Simulation summary

[rev-vdW-DF2] the reaction CCHCHC(C)CHC* → CCHCHCCHC* + C* on Ir(111) (remark: not checked against measurements): reaction energy with each species adsorbed separately = 0.07 eV
[HSE06-D3(BJ)//r2SCAN+rVV10] amorphous Si3N4 surface with 4.3 F atoms and 4.3 NH groups per nm², reaction F* + BuSH → SBu* + HF (BuSH = butanethiol), 1.16 nm² cell (remark: not checked against measurements; its edge-sharing tetrahedra may be unusually reactive; one patch of a glass that a learned potential made; the slab has a lower form): reaction energy to the adsorbed products, relative to the separated reactants = 0.12 eV, ΔE_rxn (separated reactants → separated products) = 0.51 eV, by-product desorption energy = 0.39 eV
[rev-vdW-DF2] the reaction NbBr4* → NbBr3* + Br* on Si-terminated NbSi2(10-12) (remark: this method puts whole depositions too far uphill; the surface itself rearranges): reaction energy with each species adsorbed separately = -0.60 eV
[r2SCAN+rVV10//rev-vdW-DF2] AlH(acac)* → AlH* + acac* on NiAl(110) (Al/Ni termination), acac: acetylacetonate (remark: this method puts whole depositions too far uphill): reaction energy with each species adsorbed separately = 1.31 eV
[r2SCAN+rVV10//rev-vdW-DF2] SiCl2CH2CHCH2(a) → SiClCH2CHCH2(a) + Cl(a) on the Si-terminated (111) face of CoSi2 (remark: not checked against measurements): reaction energy with each species adsorbed separately = 0.14 eV
[r2SCAN+rVV10//rev-vdW-DF2] the reaction CH3C(C)NC* → CH3CC* + CN* on Al/Co-terminated CoAl(110) (remark: not checked against measurements; the energy of spin polarization is rev-vdW-DF2's; the program warned about an electronic state; the slab's lower magnetic state isn't used): reaction energy with each species adsorbed separately = -0.48 eV
[RPBE//rev-vdW-DF2] reaction Mo(N(CH3)2)4* + H* → Mo(N(CH3)2)3* + HN(CH3)2* on Mo(111) (remark: this method puts whole depositions too far uphill): reaction energy with each species adsorbed separately = -3.09 eV
[r2SCAN+rVV10//rev-vdW-DF2] surface reaction AlHF_ads → AlH_ads + F_ads on single-crystal W(110) (remark: this method puts whole depositions too far uphill): reaction energy with each species adsorbed separately = 1.01 eV